compound  case  theory  remark  surface energy (mean of both faces) [J/m2]  energy relative to the bulk monoclinic (P21/c) phase [meV per cation]  energy above the lowest structure found for this film [meV per cation]  magnitude of the difference between its faces' vacuum levels [eV]
a free-standing (101) film of 8 cation layers cut from non-polar orthorhombic (Pbcn) HfO2  indexed on a 4.9 × 5.7 × 5.2 Å cell, bare  r2SCAN+rVV10  not checked against measurements; it may have no barrier to the lower form; only metastable  1.93  735.5  42  0.00